DFT results

formula; space group; method; result
Sc₃NiIr₂; P4/mmm; r²SCAN; "unscreened Drude ħω_p 4.87 eV; lowest bare plasma energy over all polarisations 3.86 eV; lowest bulk plasmon energy 12.86 eV; Q_LSP (−ε′/ε″) at 633 nm 0.49; solar absorptivity of the opaque material 40 %; visible light transmittance of a 10 nm film 43 %"
Y₄InSnC₂; P-6m2; r²SCAN; "unscreened Drude ħω_p 3.93 eV; lowest bare plasma energy over all polarisations 0.26 eV; lowest bulk plasmon energy 6.11 eV; solar absorptivity of the opaque material 50 %; visible light transmittance of a 10 nm film 42 %; width of the hyperbolic region 0.46 eV"
Rh₆B₂P; C2/m; r²SCAN; "unscreened Drude ħω_p 5.06 eV; lowest bare plasma energy over all polarisations 4.65 eV; lowest bulk plasmon energy 19.33 eV; Q_LSP (−ε′/ε″) at 633 nm 0.32; solar absorptivity of the opaque material 38 %; visible light transmittance of a 10 nm film 28 %"
SrPd₂Ge₂; I4/mmm; r²SCAN; "unscreened Drude ħω_p 5.45 eV; lowest bare plasma energy over all polarisations 5.36 eV; lowest bulk plasmon energy 14.12 eV; Q_LSP (−ε′/ε″) at 633 nm 0.40; solar absorptivity of the opaque material 40 %; visible light transmittance of a 10 nm film 50 %"
Y₆C₂AsSe₃; C2/m; r²SCAN; "unscreened Drude ħω_p 2.99 eV; lowest bare plasma energy over all polarisations 2.56 eV; lowest bulk plasmon energy 1.04 eV; above-plasmon transparency window width 0.39 eV; solar absorptivity of the opaque material 68 %; visible light transmittance of a 10 nm film 50 %"
Ta₈Nb₂Au; C2/m; r²SCAN; "unscreened Drude ħω_p 4.64 eV; lowest bare plasma energy over all polarisations 3.72 eV; lowest bulk plasmon energy 20.99 eV; Q_LSP (−ε′/ε″) at 633 nm 0.42; solar absorptivity of the opaque material 34 %; visible light transmittance of a 10 nm film 24 %"
Y₄NiIn; F-43m; r²SCAN; "unscreened Drude ħω_p 1.50 eV; lowest bulk plasmon energy 12.39 eV; solar absorptivity of the opaque material 45 %; visible light transmittance of a 10 nm film 21 %; absorptive part ε2 of the interband dielectric function averaged from 800 to 2500 nm 34"
ZrMoSi; Pmmn; r²SCAN; "unscreened Drude ħω_p 3.89 eV; lowest bare plasma energy over all polarisations 2.64 eV; lowest bulk plasmon energy 19.00 eV; solar absorptivity of the opaque material 42 %; visible light transmittance of a 10 nm film 18 %; width of the hyperbolic region 0.00 eV"
Pd₆Sn₂Te; P-62m; r²SCAN; "unscreened Drude ħω_p 4.83 eV; lowest bare plasma energy over all polarisations 4.53 eV; lowest bulk plasmon energy 13.04 eV; Q_LSP (−ε′/ε″) at 633 nm 0.38; solar absorptivity of the opaque material 39 %; visible light transmittance of a 10 nm film 31 %"
CaY₃Pt₈; P3m1; r²SCAN; "unscreened Drude ħω_p 2.91 eV; lowest bare plasma energy over all polarisations 2.82 eV; Q_LSP (−ε′/ε″) at 633 nm 0.02; solar absorptivity of the opaque material 41 %; visible light transmittance of a 10 nm film 22 %; width of the hyperbolic region 0.00 eV"
Sr2Ag3InAl4; P-4m2; r²SCAN; "unscreened Drude ħω_p 5.05 eV; lowest bare plasma energy over all polarisations 4.07 eV; lowest bulk plasmon energy 11.81 eV; Q_LSP (−ε′/ε″) at 633 nm 0.44; solar absorptivity of the opaque material 34 %; visible light transmittance of a 10 nm film 31 %"
TaMnFe; Imma; r²SCAN; "unscreened Drude ħω_p 3.43 eV; lowest bare plasma energy over all polarisations 3.17 eV; lowest bulk plasmon energy 20.47 eV; Q_LSP (−ε′/ε″) at 633 nm 0.04; solar absorptivity of the opaque material 39 %; visible light transmittance of a 10 nm film 14 %"
BaAg2InGa; Imm2; r²SCAN; "unscreened Drude ħω_p 4.33 eV; lowest bare plasma energy over all polarisations 4.07 eV; lowest bulk plasmon energy 9.95 eV; Q_LSP (−ε′/ε″) at 633 nm 0.45; solar absorptivity of the opaque material 39 %; visible light transmittance of a 10 nm film 26 %"
Y₃Cu₂Al₉; Immm; r²SCAN; "unscreened Drude ħω_p 3.23 eV; lowest bare plasma energy over all polarisations 2.58 eV; lowest bulk plasmon energy 14.73 eV; solar absorptivity of the opaque material 39 %; visible light transmittance of a 10 nm film 16 %; width of the hyperbolic region 0.00 eV"
La₃Ru₂Pd₂Ge₄; Immm; r²SCAN; "unscreened Drude ħω_p 2.63 eV; lowest bare plasma energy over all polarisations 2.44 eV; lowest bulk plasmon energy 12.98 eV; solar absorptivity of the opaque material 49 %; visible light transmittance of a 10 nm film 32 %; width of the hyperbolic region 0.00 eV"
Pd₅Cu₄Ag; P4/mmm; r²SCAN; "unscreened Drude ħω_p 5.50 eV; lowest bare plasma energy over all polarisations 4.73 eV; Q_LSP (−ε′/ε″) at 633 nm 0.43; solar absorptivity of the opaque material 36 %; visible light transmittance of a 10 nm film 27 %; width of the hyperbolic region 0.00 eV"